HSE06 run on TiBiSe₂ (space group P6̄m2, No. 187), (112̄0) slab, 3.5 Å thick layer finished: near-Fermi-level density of states (DOS, window half-width ≈ 0.2 eV) = 0.162 states/eV per atom, maximum site-projected spin moment = 0.934 μB
PBEsol+D3 run on BaMgO₂ (space group P4/nmm, No. 129), (100) slab, 9.8 Å thick layer finished: calculated energy band gap = 2.68 eV
PBEsol run on InAl₂As₃ (space group Cc, No. 9), (010) slab, 6.2 Å thick layer finished: IP = 5.20 eV
MACE-MPA-0 (machine-learned potential) run on Sc6GeTe5 (space group C2/m) finished: min. optical phonon freq. at Γ (imag. as negative) = 61.08 cm^-1
LDA run on Zr₄NiBi₂ (space group I4/mcm, No. 140), (101) slab, 11.5 Å thick layer (remark: doubtful: it includes the strain energy of another functional's geometry) finished: E_surf = 1.59 J m⁻²
r2SCAN+D3(BJ) run on LiScSi2O6 (space group C2/c), (001) surface, 7.5 Å film finished: electron affinity (EA) = 3.38 eV
rVV10 run on nickel dichloride (NiCl₂) (space group P6₃mc, No. 186), two-dimensional (2D) nanosheet, layer number N = 1 finished: electron affinity (EA) = 5.60 eV
PBEsol run on FeRhCu₂ (space group I4̄m2, No. 119), (100) slab, 3.7 Å thick layer finished: total magnetic moment per atom = 0.72 Bohr magnetons per atom
PBEsol+D3(BJ) run on Cu₃PS₂Se₂ (space group Pmn2₁, No. 31), selenium-site bismuth (Bi_{Se}) (site 1 of 2), site fraction 1/8 (remark: doubtful: it includes the strain energy of another functional's geometry) finished: energy of substitution = 1.69 eV
PBEsol run on Ta5Nb4 (space group Fmmm) finished: near-Fermi-level density of states (DOS, window half-width ≈ 0.4 eV) = 1.347 states/eV per atom
PBEsol run on Cu₃AlTe₄ (space group P4̄3m, No. 215), aluminum-site gallium (Ga_{Al}), site fraction 1/4 finished: energy of substitution = 0.54 eV
PBEsol run on Ca₃Ga₂O₆ (space group I4/mmm, No. 139), (101) slab, 11.1 Å thick layer finished: electron affinity (EA) = 3.42 eV